Ni2AuCu (P4mm), (110) surface, 5.7 Å film | DFT-r2SCAN | WF 4.91 eV
SnSi8C (#160), (11-20)-oriented surface, slab thickness = 7.5 Å | SCAN+rVV10 | WF 5.12 eV
InPt2SrSb (#11), (010)-oriented surface, slab thickness = 9.0 Å | DFT-r2SCAN (remark: doubtful: the cells may differ in a second way, such as a distortion that only some of them made, so their differences needn't come from the stated change) | WF 3.83 eV
Al2AuCa (#63), (001)-oriented surface, slab thickness = 3.5 Å | DFT-HSE06 | WF 3.78 eV